compound & symmetry & functional & work function Φ [eV] \\
\hline
hexagonal Li-Cu compound LiCu$_3$ (10$\bar{1}$0) & P6$_3$/mmc, no. 194 & r²SCAN & 3.86 \\